Computed values

SiGeO4 [Cmmm, No. 65] / TPSS / calculated band gap: 2.88 eV